When ordered Hf0.75Ti0.25O2 (space group Immm, orthorhombic) (+0.75% biaxial strain in the (001) plane) is calculated with PBEsol (remark: doubtful), the energy relative to the unstrained cell is 2.291 meV/atom.
When Li2CdMn3O8 (space group R-3m, rhombohedral) (+3% biaxial strain in the (11-20) plane) is calculated with PBE+U, the magnetic moment is 0.64 μB per atom.